Simulation summary

Compound, Symmetry, Method, Result
L10 MnNi, -, GGA-PBE, direction-averaged ρλ 8.503 10⁻¹⁶ Ω m²; ρλ figure of merit for basal-plane transport 9.871 10⁻¹⁶ Ω m²; ρλ product along [001] 6.658 10⁻¹⁶ Ω m²
L10 PdNi, P4/mmm, GGA-PBEsol, direction-averaged ρλ 4.448 10⁻¹⁶ Ω m²; ρλ figure of merit for basal-plane transport 4.414 10⁻¹⁶ Ω m²; ρλ product along [001] 4.519 10⁻¹⁶ Ω m²
AlB2-type CrB2, -, GGA-PBEsol, direction-averaged ρλ 5.645 10⁻¹⁶ Ω m²; ρλ figure of merit for basal-plane transport 6.770 10⁻¹⁶ Ω m²; ρλ product along [001] 4.237 10⁻¹⁶ Ω m²
trigonal Al3Rh2Co, P-3m1, GGA-PBE, direction-averaged ρλ 17.16 10⁻¹⁶ Ω m²; ρλ figure of merit for basal-plane transport 17.12 10⁻¹⁶ Ω m²; ρλ product along [001] 17.23 10⁻¹⁶ Ω m²; mixing energy relative to CoAl and RhAl in the Pm-3m structure 20.68 meV atom⁻¹; νH 0.274; longitudinal sound velocity vl (polycrystalline) 6.621 km/s